Simulation summary

With OFR2, we obtain for WIrNi4 (space group F-43m) (-1.5% biaxial strain in the (001) plane, other dimensions held) a density of states within about 0.2 eV of the Fermi level of 1.019 states/eV per atom.
With r²SCAN, we obtain for C15b LaMgNi4 a density of states within about 0.2 eV of the Fermi level of 0.900 states/eV per atom.
Calculations on tetragonal HfNbSbZr (space group I4/mmm, no. 139) (on the lattice of ZrTiNbSb) with WC yield a density of states within about 0.2 eV of the Fermi level of 0.597 states/eV per atom.
With TASK, we obtain for CrB-type molybdenum monoboride (+1% biaxial strain in the (100) plane) a density of states within about 0.2 eV of the Fermi level of 0.414 states/eV per atom and a mean Fermi velocity of 6.183 10⁵ m/s.
Calculations on VMn2GaO6 (space group R3) with LDA yield a density of states within about 0.2 eV of the Fermi level of 0.438 states/eV per atom, a spin polarisation near the Fermi level of 83.52 % and a largest spin moment on one atom of 4.006 μB.
Calculations on NiAuAgIn2 (space group P3m1) (-1% uniaxial strain along [11-20]) with MS0 yield a density of states within about 0.2 eV of the Fermi level of 0.472 states/eV per atom.
With BEEF-vdW, we obtain for monoclinic AsTe4Ti (space group P2/m, no. 10) (remark: doubtful: the k-mesh, or the interpolation on it, may be too coarse) a density of states within about 0.2 eV of the Fermi level of 0.559 states/eV per atom.
With OFR2, we obtain for hexagonal CoInNi2Sb (space group P-6m2, no. 187) (+1.5% uniaxial strain along [1-100], other dimensions held) a density of states within about 0.2 eV of the Fermi level of 0.897 states/eV per atom.
With BLYP, we obtain for orthorhombic Ir4LiMgSn4 (space group Pmm2, no. 25) (+1.5% biaxial strain in the (001) plane, other dimensions held) a density of states within about 0.2 eV of the Fermi level of 0.447 states/eV per atom.
Calculations on NiCuAl2 (space group Cmme) (on the lattice of IrCuAl2) with HSE yield a density of states within about 0.2 eV of the Fermi level of 0.285 states/eV per atom.
With r²SCAN, we obtain for trigonal CoFeMn2Ni2 (space group P3m1, no. 156) (on the lattice of Mn2FePtNi2) a density of states within about 0.2 eV of the Fermi level of 0.830 states/eV per atom, a spin polarisation near the Fermi level of -63.10 % and a largest spin moment on one atom of 3.803 μB.
In the lab, Mn3Si (D0_3, Fm-3m) shows an ordered moment of 0.19 μB (for Mn, 4.2 K, B/D sites). With r²SCAN, we obtain for cubic trimanganese silicide (Mn3Si) (space group Pm-3n, no. 223) a density of states within about 0.2 eV of the Fermi level of 0.888 states/eV per atom, a spin polarisation near the Fermi level of 56.50 % and a largest spin moment on one atom of 1.784 μB.
With mBEEF, we obtain for tetragonal Co2InMnN (space group P4/mmm, no. 123) a density of states within about 0.2 eV of the Fermi level of 0.404 states/eV per atom, a spin polarisation near the Fermi level of -53.57 % and a largest spin moment on one atom of 3.273 μB.
With vdW-DF-cx, we obtain for rhombohedral PSe2Sn2 (space group R-3m, no. 166) (-0.8% uniaxial strain along [11-20]) a density of states within about 0.2 eV of the Fermi level of 0.231 states/eV per atom.
Calculations on monoclinic CPb3Si (space group Cm, no. 8) with MS-B86bl yield a density of states within about 0.2 eV of the Fermi level of 0.252 states/eV per atom.
Calculations on tetragonal P2TaTi3 (space group I4mm, no. 107) with HSE (remark: doubtful: the average over energy may be far from the value at the Fermi level itself, and can even change the other way) yield a density of states within about 0.2 eV of the Fermi level of 0.378 states/eV per atom.